Within PBEsol, LuTaN$_{2}$ (#194) is found to have a lowest zone-centre optic mode frequency (negative when imaginary) of 87.43 cm⁻¹.

BaMgPd$_{2}$Zn (#119) was studied in PBEsol, where its ρλ product along [001] equals 30.31 10⁻¹⁶ Ω m².

BaAuZn2Ga (Imm2) was studied in PBEsol, where its mean atomic volume equals 21.7 Å^3/atom.

Pb2CdSe2Te (P-3m1) was studied in LDA (remark: without LO-TO splitting), where its maximum zone-center phonon frequency (no LO-TO splitting) equals 148 cm⁻¹.

Within PBEsol, Sr$_{2}$PtRh$_{3}$ (#166) is found to have a formation enthalpy of -0.40 eV per atom.

Within MACE-MPA-0 (machine-learned potential), In$_{3}$GaAl$_{2}$As$_{6}$ (#156) is found to have a mean atomic volume of 26.5 Å^3/atom.

Within optB88-vdW, CsBiS$_{2}$ (#160) is found to have an effective mass of electrons of 0.23 m_e.

Within PBEsol, Cd$_{2}$ZnS$_{2}$Te (#156) is found to have a formation enthalpy of -0.48 eV per atom.

CdHg$_{2}$SeTe$_{2}$ (#119) was studied in r2SCAN (remark: without LO-TO splitting), where its maximum zone-center phonon frequency (no LO-TO splitting) equals 155 cm⁻¹.

Within GW (G0W0@HSE06), LaYO$_{3}$ (#74) is found to have a computed smallest direct gap of 5.603 eV.

Within PBEsol, CdZnSi$_{2}$P$_{4}$ (#82) is found to have an elastic stiffness constant C$_{33}$ of 125.2 GPa, an elastic stiffness constant C$_{44}$ of 61.71 GPa, a Poisson's ratio (Voigt–Reuss–Hill average) of 0.272, a polycrystalline longitudinal sound velocity of 6.317 km s⁻¹, a transverse acoustic velocity v$_{T}$ in polycrystalline form of 3.537 km s⁻¹ and a Θ$_{D}$ (elastic) of 433.3 K.

Mg$_{2}$V$_{2}$Zr (#139) was studied in r2SCAN (remark: not the ground state; doubtful), where its computed bandgap energy equals 0.00 eV.

CaLa2Ir (R3m) was studied in PBEsol, where its elastic stiffness constant C$_{13}$ equals 15.83 GPa, its elastic stiffness constant C$_{33}$ equals 29.51 GPa, its elastic stiffness constant C$_{44}$ equals 10.16 GPa, its Poisson's ratio (Voigt–Reuss–Hill average) equals 0.306, its polycrystalline longitudinal sound velocity equals 2.638 km s⁻¹ and its transverse acoustic velocity v$_{T}$ in polycrystalline form equals 1.395 km s⁻¹.

Pd3Nb2O8 (P-1) was studied in PBEsol, where its Θ$_{D}$ (elastic) equals 307.7 K.

Ca2Ge2TeSe3 (Pm) was studied in GLLB-SC, where its hole eff. mass (directional harmonic avg.) equals 0.774 m_e.

Within r2SCAN, cubic perovskite SrFeO$_{3}$ (#221) is found to have a mean atomic volume of 11.2 Å^3/atom.

Within ωB97X, Rb$_{2}$O (#136) is found to have a computed bandgap energy of 5.54 eV.

Cu$_{2}$Al$_{2}$S$_{3}$Te (#5) was studied in LDA, where its computed smallest direct gap equals 1.354 eV.

Within PBEsol, HfTaNi$_{4}$Si$_{4}$ (#65) (at 20 GPa) is found to have a mean atomic volume of 11.9 Å^3/atom.

Within HSE06, Ti$_{2}$NbCu (#225) (remark: without LO-TO splitting) is found to have a maximum zone-center phonon frequency (no LO-TO splitting) of 233 cm⁻¹.

Y2PdRh (P4/mmm) was studied in LDA, where its density of states within about 0.2 eV of the Fermi energy equals 0.626 states/eV per atom and its ⟨v$_{F}$⟩ equals 5.147 10⁵ m/s.

Within r2SCAN, CdSn$_{3}$ (#139) is found to have a formation enthalpy of 0.21 eV per atom.

LaHgO6I (P312) was studied in MACE-MPA-0 (machine-learned potential) (remark: without LO-TO splitting), where its maximum zone-center phonon frequency (no LO-TO splitting) equals 647 cm⁻¹.

Within HISS+SOC, Sr$_{2}$Mg$_{2}$HfScPt$_{4}$ (#21) is found to have a mean atomic volume of 22.4 Å^3/atom.